Calculated properties

We ran GW (G0W0 from r²SCAN) on triclinic BO$_3$Sm (remark: 4f levels left out) and found that its calculated bandgap is 8.03 eV. When BaYbAsCl in R3m is calculated with HSE06, the calculated bandgap is 1.01 eV.